First-principles data

formula & symmetry & theory & result \\
\hline
YScGa2N4 & I-4 & SCAN & calculated E_gap 2.87 eV \\
Ga2InSb3 & P63mc & SevenNet-l3i5+D3(BJ) (machine-learned potential) & modulus of rigidity (Hill average) 14.27 GPa; modulus of elasticity (Hill average) 38.05 GPa; stiffness matrix element C11 56.56 GPa; stiffness matrix element C12 27.85 GPa; stiffness matrix element C13 26.18 GPa; stiffness matrix element C33 69.37 GPa \\
CdMgNa2 & P63/mmc & MACE-MPA-0 (machine-learned potential) & K0 19 GPa \\
IP2SrTa & Ima2 & PET-OMAD-S (machine-learned potential) & atomic volume 26.0 Å3/atom \\